Simulation summary

Calculations on Cu1 Ni1 Se2 (P3m1) (under biaxial strain of +1% in the (0001) plane) with r²SCAN yield an atomic volume of 18.6 A^3/atom.

With GGA-PBE, we obtain for B2 Ni2 Y1 (C2/c) an atomic volume of 12.1 A^3/atom.

With SCAN, we obtain for ordered Mg0.5Zn0.5Se (R-3m) (P = 0.5 GPa) an atomic volume of 19.4 A^3/atom.

Calculations on ordered In0.125Al0.875N (Cm) with GGA-PBEsol yield an atomic volume of 11.0 A^3/atom.

Calculations on Si1 Ta1 (Cmmm) with GGA-PBEsol yield an atomic volume of 15.4 A^3/atom.

With GFN1-xTB (tight binding), we obtain for ordered Ge0.125Si0.875 (P-43m) (under biaxial strain of -0.75% in the (001) plane) an atomic volume of 22.1 A^3/atom.

Calculations on Au1 Cu5 Sn6 (P-3m1) (under biaxial strain of -3% in the (10-10) plane) with GGA-PBEsol yield an atomic volume of 18.4 A^3/atom.

Calculations on Ag2Cd (Immm) with PET-OMat-S (machine-learned potential) yield an atomic volume of 18.9 A^3/atom.

With PET-OMat-S (machine-learned potential), we obtain for RuNiAl2 (P4/mmm) an atomic volume of 12.9 A^3/atom.

With GGA-PBE, we obtain for Cu1 O3 Ta1 (R-3c) an atomic volume of 11.3 A^3/atom.

Calculations on Al2 Mo1 Nb1 Ni4 (P4/mmm) with PET-OMat-S (machine-learned potential) yield an atomic volume of 13.2 A^3/atom.

With GGA-PBEsol, we obtain for ordered Hf0.75Zr0.25O2 (P1) an atomic volume of 11.0 A^3/atom.

With GGA-PBEsol, we obtain for VFeN2 (P-4m2) (-1% uniaxial strain along [100]) an atomic volume of 9.8 A^3/atom.

With rVV10, we obtain for Al1 Ca1 Hf1 O6 Sr1 (F-43m) (under biaxial strain of -4.5% in the (001) plane) an atomic volume of 11.8 A^3/atom.

Calculations on Ir1 Si8 Ti4 W3 (Pm) (P = 12 GPa) with GGA-PBEsol yield an atomic volume of 13.3 A^3/atom.

Calculations on Co1 Fe1 La2 O6 (P4/mmm) with GGA-PBE yield an atomic volume of 11.5 A^3/atom.